First-principles data

rev-vdW-DF2 predicts that the CH2CH2I/Ni(111) adsorption system (remark: this method missed its lab check; some starts fell apart, so it may be short-lived) has a formation energy relative to CH4(g), HI(g) and H2(g) of 1.42 eV.

harmonic transition-state theory on rev-vdW-DF2 gives the loss of one H atom from adsorbed NH2 to the Rh(111) surface, leaving NH* and H* (remark: this method missed its lab check on barriers) a log10(kf/s⁻¹) at 200 °C of 5.2, a log10(kf/s⁻¹) at 300 °C of 6.6, a log10(kf/s⁻¹) at 400 °C of 7.6 and a log₁₀(k_−1/s⁻¹), reverse step, per site with θ = 1 for each reacting adsorbate, T = 300 °C of 3.1.

transition-state theory on r2SCAN+rVV10 (no better than guessing on published processes) gives the initial uptake of tricarbonyl(1,3-cyclohexadiene)ruthenium after the inhibitor acetylacetone (enol) (100 Pa; a full layer wherever it stays) on pair of bare Ru(0001) and, as its reference, amorphous SiO2 with 4.1 OH/nm² (under 10 Pa of precursor) (remark: this method missed its lab check on sticking probabilities; first steps on ideal surfaces, not a film's selectivity; one patch of a glass that a learned potential made; the limits are for a further step that takes 1 s or no time; the slab has a lower form; this approach missed its lab check on selectivity; uptake on Ru(0001) is rough; uptake on SiO2 may be too low) a lower bound on log10 of the ratio of uptake rates, Ru(0001) to SiO2, at 150 °C of -10.5, a lower bound on log10 of the ratio of uptake rates, Ru(0001) to SiO2, at 250 °C of -8.6, a lower bound on log10 of the ratio of uptake rates, Ru(0001) to SiO2, at 350 °C of -7.3, a maximum log10 ratio of uptake rates, Ru(0001) over SiO2, at 150 °C (upper bound) of -2.7, a maximum log10 ratio of uptake rates, Ru(0001) over SiO2, at 250 °C (upper bound) of 0.1 and a maximum log10 ratio of uptake rates, Ru(0001) over SiO2, at 350 °C (upper bound) of -0.2.

r2SCAN with semicore states gives an O atom (bonded to 2 In and 2 Zn at 1.95 to 2.50 Å) in non-crystalline InGaZnO4 formed by cooling at 270 kelvin per picosecond (pristine, quenched model 8) (remark: such values missed their lab check; a learned potential made the glass) a ¹⁷O QCC (C_Q) of 2.15 MHz.

ωB97M-V/SMD//B3LYP-D4 gives the breaking of the Si-O bond in a cluster model of SiO2, Si(OH)3-OSiH3, on reaction with F⁻ in the aqueous phase (2 extra explicit H2O, [etchant] = 1 M, associative pathway) (remark: this method missed its lab check) an in vacuo electronic energy contribution to the free energy of activation at 25 °C of 40.7 kJ mol⁻¹, a continuum solvation contribution to ΔG‡ at 25 °C of 3.8 kJ mol⁻¹, a zero-point energy contribution to the Gibbs free energy of activation at 25 °C of -2.8 kJ mol⁻¹, a ΔH_therm contribution to ΔG‡(25 °C) of 0.2 kJ mol⁻¹ and an entropic contribution (−TΔS‡) to the Gibbs free energy of activation at 25 °C of 2.6 kJ mol⁻¹.

r2SCAN-D4//PBE0-D3(BJ) gives the gas-phase reaction Zn(C2H5)F → ZnHF + C2H4 (remark: the same calculation in ωB97M-V missed its lab check on main-group barriers) a transition-state enthalpy relative to reactants at 298 K, one step of 215.9 kJ mol⁻¹.

RPBE gives a pseudomorphic Re overlayer on V(100) (remark: the same calculation in r2SCAN+rVV10 missed its lab check on wetting; the slab's magnetism may be an artefact) a ΔEf (ML 1) per atom vs. unstrained bulk metal, negative for wetting of 0.12 eV, a formation energy per atom of monolayer 2 relative to the unstrained bulk metal of 0.02 eV, a formation energy per atom of monolayer 3 relative to the unstrained bulk metal of 0.19 eV, an energy per unit area to cover the bare substrate with one monolayer taken from the bulk metal of 0.21 J m⁻², a mean adatom binding energy in the first ML, gas-phase atom reference (positive = bound) of 6.93 eV and an energy of the substrate-capped first monolayer relative to the uncapped overlayer, per film atom of -0.73 eV.

a mean-field microkinetic model on rev-vdW-DF2 (worse than guessing on published processes) predicts that the CpRu(CO)2CH3/O3 thermal ALD process for Ru on Ru(0001) (doses: 10 Pa for 2 s then 100 Pa for 10 s, with 5 s purges) (remark: this model missed its lab check; the model has no sink for the precursor's carbon, so any that stays limits growth; no sign that the precursor is stable; rests on which adsorbates are assumed to crowd each other; the precursor may go on decomposing, so the real window may end far lower; the film may be impure) has a highest temperature of the ALD window, scanned from 50 to 400 °C of 400 °C.

PBE0-D3(BJ)//ωB97X-D3(BJ) predicts that gaseous Ir(Me-amd) (name: (N,N'-dimethylacetamidinato)iridium) (remark: not checked against measurements) has a vertical ionization energy of 6.05 eV, an adiabatic ionization potential of 5.94 eV, an electron affinity (vertical) of 0.29 eV, an adiabatic electron affinity (anion optimises to a rearranged structure) of 0.78 eV and a vertical electron detachment energy of the rearranged anion of 1.34 eV.

ωB97X-D3(BJ) predicts that gaseous ReMe4 (name: tetramethylrhenium) has a zero point energy (ZPE) of 3.843 eV.

PBEsol (partly with r2SCAN force constants) + T-matrix and Boltzmann transport gives Ga on B's site in zinc-blende BP (F-43m) (neutral, 1e20 defects/cm³) (remark: the same calculation in r2SCAN missed its lab check) a mean rate of pure mass-difference scattering of phonons by defects at 1.5 THz of 0.15 ns⁻¹, a mean rate of pure mass-difference scattering of phonons by defects at 2 THz of 0.55 ns⁻¹, a mean rate of pure mass-difference scattering of phonons by defects at 3 THz of 4.1 ns⁻¹, a mean rate of pure mass-difference scattering of phonons by defects at 4 THz of 26 ns⁻¹, a mean rate of pure mass-difference scattering of phonons by defects at 6 THz of 190 ns⁻¹ and a mean rate of pure mass-difference scattering of phonons by defects at 8 THz of 74 ns⁻¹.

r2SCAN + Landauer transport predicts that the Σ9 (114)[1-10] symmetric tilt grain boundary in bcc V (remark: this method missed its lab check; may be that of a magnetically ordered state, which other functionals don't give; may not be converged; its magnetic state is unsure) has a specific resistance for spin-up electrons of 3.61 fΩ m² and a spin-down areal resistance of 3.36 fΩ m².